As measured, Fe3Al (Fm-3m) at ambient pressure has a density of 6.72 g/cm³. As measured, Fe3Al (face-centred cubic, Fm-3m) at ambient pressure has a = 5.78 Å.
Task: estimate the GGA-PBEsol result for D03 triiron aluminide (at 2.5 GPa).
Answer: a 5.637 angstrom, ρ 7.211 g/cc, nearest-neighbor distance averaged over all atoms 2.441 angstrom, shortest bond length from Al to its first coordination sphere 2.441 angstrom, distance from aluminum to the furthest atom in its first coordination sphere 2.441 angstrom and relative volume variation -1.272 %